DFT results

With r²SCAN, we obtain for K2GaBO4 [F-43m, No. 216] (at 2.5 GPa) a calculated Eg (direct) of 4.350 eV.